{"formula": "Ta3Pd2", "sg": "I4/mmm", "xc": "DFT-PBEsol", "G [GPa]": 67, "modulus of elasticity [GPa]": 183}
{"formula": "ScTi", "sg": "Pbcm", "xc": "r2SCAN+rVV10", "G [GPa]": 42, "modulus of elasticity [GPa]": 105}
{"formula": "MoCoP", "sg": "Pnma", "xc": "DFT (r2SCAN)", "G [GPa]": 131, "modulus of elasticity [GPa]": 338}
{"formula": "BiCu7O12", "sg": "Im-3", "xc": "DFT (r2SCAN)", "G [GPa]": 94, "modulus of elasticity [GPa]": 244}
{"formula": "Hf3Si2", "sg": "P4/mbm", "xc": "r2SCAN+rVV10", "G [GPa]": 106, "modulus of elasticity [GPa]": 259}
{"formula": "CuNbO3F", "sg": "P-1", "xc": "DFT (r2SCAN)", "G [GPa]": 51, "modulus of elasticity [GPa]": 133}
{"formula": "Ag8Al3", "sg": "C2/m", "xc": "DFT (r2SCAN)", "G [GPa]": 25, "modulus of elasticity [GPa]": 69}
{"formula": "TmNiO3", "sg": "Pnma", "xc": "DFT (r2SCAN)", "G [GPa]": 94, "modulus of elasticity [GPa]": 246}
{"formula": "TiPd7Pb2", "sg": "I4/mmm", "xc": "DFT (r2SCAN)", "G [GPa]": 34, "modulus of elasticity [GPa]": 93}
{"formula": "Ba3Hf2O7", "sg": "I4/mmm", "xc": "r2SCAN+rVV10", "G [GPa]": 76, "modulus of elasticity [GPa]": 193}
{"formula": "Yb3B5O12", "sg": "Pmna", "xc": "DFT (r2SCAN)", "G [GPa]": 119, "modulus of elasticity [GPa]": 298}
{"formula": "HfNi12Ga3", "sg": "P4/mmm", "xc": "DFT (r2SCAN)", "G [GPa]": 94, "modulus of elasticity [GPa]": 244}
{"formula": "CoNi3Ge4", "sg": "Pm", "xc": "DFT (r2SCAN)", "G [GPa]": 74, "modulus of elasticity [GPa]": 191}
{"formula": "CaHg2", "sg": "P6/mmm", "xc": "r2SCAN+rVV10", "G [GPa]": 22, "modulus of elasticity [GPa]": 58}
{"formula": "Sc3Pd4In", "sg": "Im-3m", "xc": "DFT (r2SCAN)", "G [GPa]": 35, "modulus of elasticity [GPa]": 97}
{"formula": "BiHg4Se2Cl5", "sg": "P2_1/c", "xc": "r2SCAN+rVV10", "G [GPa]": 9, "modulus of elasticity [GPa]": 24}